We ran HSE06@PBE on CdZn3S2Se2 (P3m1) (at 8 GPa) and found that its calculated E$_{gap}$ is 1.87 eV.
When SmMn$_2$Si$_2$ (I4/mmm, #139) is calculated with DFT (r2SCAN), the calculated E$_{gap}$ is 0.00 eV.
We ran GW (G₀W₀@PBE) on Sc$_2$SeTe$_2$ (R3m, #160) and found that its calculated minimum direct band gap is 2.261 eV.
We ran PBE+U on rutile NiF2 (P42/mnm) (+1.6% biaxial strain in the (001) plane, other dimensions held) and found that its calculated E$_{gap}$ is 4.62 eV. In experiments on unstrained NiF2 (P42/mnm), the band gap is 9.0 eV.
When Al2SnWO8 (Cm) is calculated with DFT (PBE), the calculated minimum direct band gap is 2.078 eV.
We ran r2SCAN+rVV10 on Sn$_2$SiC (R3m, #160) (under 4 GPa) and found that its volume per atom is 18.9 Å³/atom.
We ran DFT (PBEsol) on V3Co (Pm-3n) (+0.8% biaxial strain in the (001) plane) and found that its volumetric mass density is 7.131 g/cm³, its mean NN distance is 2.374 Å, its d$_{min}$(V–first shell) is 2.291 Å, its largest V–ligand distance in the first coordination shell is 2.836 Å and its ε$_{zz}$ (z normal to the (001) plane) is -0.443 %.
When PtNi5Ge2Si4 (Pm) is calculated with DFT (PBEsol), the volume per atom is 12.4 Å³/atom.
We ran HSE06@PBE on Sn$_2$SbS$_2$Br$_3$ (Cmc2$_1$, #36) (in the unit cell of Sn$_2$SbS$_2$I$_3$) and found that its calculated E$_{gap}$ is 1.39 eV.
When Sr3TiRu2O9 (Cmmm) (+1.5% uniaxial strain along [100]) is calculated with DFT (PBE), the total magnetic moment per atom is 0.24 μB/atom.
We ran DFT (PBEsol) on hcp Pd and found that its electronic DOS in a window of about ±0.2 eV centered on the Fermi energy is 2.308 states/eV per atom, its Fermi velocity averaged over the Fermi surface is 2.536 10⁵ m/s, its Hill-averaged shear modulus G$_H$ is 44.42 GPa, its Young's modulus (Voigt–Reuss–Hill average) is 124.2 GPa, its C$_{11}$ is 278.5 GPa and its C$_{12}$ is 190.3 GPa. As measured, Pd (Fm-3m) has a Young's modulus of 124 GPa (298 K). As measured, Pd (fcc, Fm-3m) has a shear modulus of 50 GPa (298 K, annealed).
We ran DFT (r2SCAN) on HfZrN2 (Pmmn) (+1% biaxial strain in the (001) plane) and found that its volume per atom is 12.0 Å³/atom.
We ran DFT (r2SCAN) on a sheet of Zr2SSe3 (on the lattice of Mo2SSe3) and found that its mean NN distance is 2.520 Å, its z$_{max}$ − z$_{min}$ of the atomic positions is 3.625 Å and its average distance from the Zr site to its 6 nearest neighbors is 2.599 Å.
We ran GW (G₀W₀@PBE) on LuOI (P4/nmm, #129) (remark: doubtful) and found that its calculated E$_{gap}$ is 4.45 eV.
We ran DFT (r2SCAN) on PtPdSi$_2$ (Pmn2$_1$, #31) (under 6 GPa) and found that its volume per atom is 14.5 Å³/atom.
We ran DFT (PBEsol) on a freestanding sheet of ZnCl$_2$ and found that its EA is 3.11 eV.
When NaCuO$_2$ (Cmc2$_1$, #36) is calculated with DFT (r2SCAN), the relative energy E$_{rel}$ (reference: Cmcm structure) is 54.94 meV per atom.
We ran PET-OMat-S (machine-learned potential) on TaNb$_2$P$_3$ (Imm2, #44) (strained +1.5% in shear between [010] and [100]) and found that its energy difference ΔE with respect to the unstrained lattice is 2.107 meV per atom and its tangential stress is 2.711 GPa.
When AlGa$_2$P$_2$As (I$\bar{4}$m2, #119) is calculated with DFT (PBEsol), the bulk elastic modulus is 80 GPa.
We ran PBE+D3(BJ) on BiSbSeTe$_2$ (R3m, #160) and found that its volume per atom is 30.7 Å³/atom.
We ran rVV10 on CdGe$_2$I$_6$ (P$\bar{3}$m1, #164) and found that its ΔE$_f$ is -0.78 eV/atom.
When GaAl$_2$P$_2$As (Imm2, #44) is calculated with DFT (PBEsol) (remark: doubtful), the m$_e$* is 0.33 m0.
When VPd$_3$ (Pm$\bar{3}$m, #221) is calculated with SCAN (remark: not the ground state), the total magnetic moment per atom is 0.35 μB/atom.
When MgSn$_2$ZnO$_4$ (P4mm, #99) is calculated with PBE+D3(BJ), the calculated E$_{gap}$ is 1.41 eV.
When SnO$_2$ (Fd$\bar{3}$m, #227) is calculated with PBEsol+D3(BJ), the calculated minimum direct band gap is 1.740 eV. Experimentally, SnO2 (P42/mnm) has a band gap of 3.64 eV.
When MgNi (Pm-3m) is calculated with DFT (PBE), the electronic DOS in a window of about ±0.2 eV centered on the Fermi energy is 0.645 states/eV per atom, the Fermi velocity averaged over the Fermi surface is 4.776 10⁵ m/s, the intraband plasma frequency ω$_p$ (isotropic average) is 6.071 eV and the direction-averaged ρλ is 7.670 10⁻¹⁶ Ω m².
When Fe$_2$PdPt$_3$Ni$_2$ (Pmmm, #47) is calculated with EAM (force field) (remark: without LO-TO splitting), the highest Γ-point phonon frequency is 248 cm⁻¹.
We ran GW (G₀W₀@PBE) on hexagonal K$_3$Sb and found that its calculated E$_{gap}$ is 0.71 eV. Experiment gives K3Sb (P63/mmc) a band gap of 1.1 eV (hexagonal, Na3As type, n-type).
When NiGa$_2$S$_2$Se$_2$ (C2, #5) is calculated with DFT (PBEsol), the average distance from the Ni site to its 4 nearest neighbors is 2.272 Å.
When Ga$_5$AlN$_5$P (P3m1, #156) is calculated with PET-OMAD-S (machine-learned potential), the bulk elastic modulus is 155 GPa.
We ran DFT (PBEsol) on Hf$_3$Ti$_2$CrN$_6$ (Pm, #6) and found that its total magnetic moment per atom is 0.15 μB/atom.
We ran PBE0 on CsCl-type CsH (Pm-3m) (+0.75% shear strain between [110] and [001]) and found that its calculated minimum direct band gap is 4.303 eV. Experimentally, CsH (Fm-3m) has a band gap of 4.4 eV (at zero pressure).